{"compound": "nitrogen substituting for oxygen in amorphous InGaZnO4 with a low density of 4.75 g/cm³", "system": "at the oxygen site bound to gallium at 1.83 and 1.85 Å and to zinc at 1.90 Å before defect formation", "method": "HISS", "remark": "a learned potential made the glass; not checked against measurements, and a related check on crystals missed; one site in one model; includes a lasting rearrangement of the glass", "E_CBM - E(+/-) [eV]": 1.25, "E(+/-) - E_VBM [eV]": 2.21}
{"compound": "missing oxygen atom in amorphous In-Ga-Zn oxide with In, Ga and Zn in the atomic ratio 1:4:1", "system": "174-atom model no. 3", "method": "DD-PBE0", "remark": "a learned potential made the glass; not checked against measurements", "trap depth below E_C of the (+2/0) level, with the energetically preferred site taken for each charge [eV]": 0.60}
{"compound": "F_O in amorphous In-Ga-Zn-O (In:Ga:Zn = 3:2:1)", "system": "fourfold-coordinated O site, originally 1.88 Å from Ga, 1.98 Å from Zn, 2.36 and 2.58 Å from two In", "method": "HSE06 (relaxed in HSE06)", "remark": "a learned potential made the glass; not checked against measurements; one site in one model; includes a lasting rearrangement of the glass", "E_CBM - E(+/-) [eV]": -0.55}
{"compound": "interstitial O in amorphous In-Ga oxide (In:Ga = 1:2)", "system": "at a site where it rests at charge 0 as a peroxide ion, with O bonded to Ga at 1.82 Å, and O bonded to Ga at 1.81 Å, Ga at 2.22 Å", "method": "HSE06", "remark": "a learned potential made the glass; not checked against measurements, and a related check on crystals missed; a single hole may be bound too weakly; one site in one model; includes a lasting rearrangement of the glass; a lower form of another sort isn't counted", "E_CBM - E(0/-) [eV]": 0.75, "E_CBM - E(-/2-) [eV]": 2.20, "E(0/-) - E_VBM [eV]": 2.11, "E(-/2-) - E_VBM [eV]": 0.66}
{"compound": "interstitial O in amorphous In-Zn oxide (In:Zn = 1:3)", "system": "at a site where it rests at charge 0 as a peroxide ion, with O bonded to Zn at 1.98 Å, Zn at 2.04 Å, Zn at 2.42 Å, and O bonded to Zn at 1.98 Å, Zn at 2.04 Å", "method": "HSE06 (relaxed in HSE06)", "remark": "a learned potential made the glass; not checked against measurements, and a related check on crystals missed; one site in one model", "E_CBM - E(0/-) [eV]": -0.18, "E_CBM - E(-/2-) [eV]": 0.95, "E(0/2-) - E_VBM [eV]": 1.75, "E(0/-) - E_VBM [eV]": 2.32, "E(-/2-) - E_VBM [eV]": 1.18}
{"compound": "F on O's site in amorphous In-Ga-Zn oxide (In:Ga:Zn = 2:3:1)", "system": "at an O site originally bonded to Ga at 1.94 Å, Ga at 2.06 Å, In at 2.23 Å, In at 2.37 Å", "method": "DD-PBE0", "remark": "a learned potential made the glass; not checked against measurements; one site in one model", "E_CBM - E(+/-) [eV]": -0.43}
{"compound": "hydrogen interstitial (H_i) in amorphous In2O3", "system": "mean value over the sites", "method": "HSE06 (relaxed in HSE06)", "remark": "a learned potential made the glass; not checked against measurements; the RPA puts such levels lower in energy", "conduction band minimum minus the (+1/-1) transition level (hydride centers only at charge -1) [eV]": -1.41}
{"compound": "N on O's site in amorphous In-Ga-Zn oxide (In:Ga:Zn = 1:2:1)", "system": "at an O site originally bonded to Ga at 1.88 Å, Ga at 1.93 Å, Ga at 1.98 Å", "method": "HISS", "remark": "a learned potential made the glass; not checked against measurements, and a related check on crystals missed; one site in one model; includes a lasting rearrangement of the glass", "E_CBM - E(+/-) [eV]": 1.45, "E(+/-) - E_VBM [eV]": 2.14}
{"compound": "interstitial molecular O2 in amorphous Ga2O3", "system": "sites beside voids, averaged", "method": "r2SCAN", "remark": "a learned potential made the glass; not checked against measurements, and a related check on crystals missed", "E_CBM - E(0/2-) [eV]": 0.80, "E_CBM - E(0/-) [eV]": 0.68, "E_CBM - E(-/2-) [eV]": 0.92}
{"compound": "one Cl atom replacing one O atom in amorphous Ga-Zn oxide (Ga:Zn atomic ratio 1:1)", "system": "at the oxygen site bound to gallium at 1.83 and 1.84 Å and to zinc at 1.98 Å before defect formation", "method": "DD-PBE0", "remark": "a learned potential made the glass; not checked against measurements; one site in one model; the ion has left its site, so it's more like an interstitial near a neutral vacancy", "E_CBM - E(+/-) [eV]": 0.59}
{"compound": "self-localized holes in the peroxide configuration (q = +2) in an amorphous In-Zn-O network with 5 In to every 1 Zn", "system": "in a few-Å radius around an O site at the VB edge, original nearest neighbors Zn 1.90 Å, In 2.09 Å, In 2.22 Å", "method": "HISS", "remark": "a learned potential made the glass; not checked against measurements, and a related check on crystals missed; one site in one model", "E_CBM - E(2+/0) [eV]": 1.43, "E(2+/0) - E_VBM [eV]": 1.50}
{"compound": "N_O in amorphous In-Ga-Zn-O (In:Ga:Zn = 4:1:1)", "system": "on a threefold-coordinated O site with In neighbors at 2.11, 2.11 and 2.11 Å in the pristine host", "method": "HSE06", "remark": "a learned potential made the glass; not checked against measurements, and a related check on crystals missed; a single hole may be bound too weakly; one site in one model; may include the glass's own relaxation", "E_CBM - E(+/0) [eV]": 1.12, "E_CBM - E(0/-) [eV]": 0.66, "E(+/0) - E_VBM [eV]": 1.10, "E(0/-) - E_VBM [eV]": 1.57}
{"compound": "an O vacancy in amorphous In-Ga-Zn oxide (In:Ga:Zn = 3:1:1)", "system": "mean over sites", "method": "HSE06", "remark": "a learned potential made the glass; not checked against measurements; the RPA puts such levels lower in energy; leaves out sites that trap nothing, so probably too deep for the whole film; some of its traps are shallow in r2SCAN, and may ionise in a larger cell", "E_CBM - E(2+/0) [eV]": -0.32, "E_c − E(+2/0), both charge states taken after any downhill hop [eV]": -0.50, "ε(+2/0) below the CBM, with both charge states at the same site [eV]": -0.24}
{"compound": "missing oxygen atom in amorphous In-Ga-Zn oxide with In, Ga and Zn in the atomic ratio 10:1:1", "system": "mean value over the sites", "method": "HISS", "remark": "a learned potential made the glass; not checked against measurements; leaves out sites that trap nothing, so probably too deep for the whole film; some of its traps are shallow in r2SCAN, and may ionise in a larger cell", "E_CBM - E(2+/0) [eV]": -0.24, "E_c − E(+2/0), both charge states taken after any downhill hop [eV]": -0.44, "ε(+2/0) below the CBM, with both charge states at the same site [eV]": 0.04}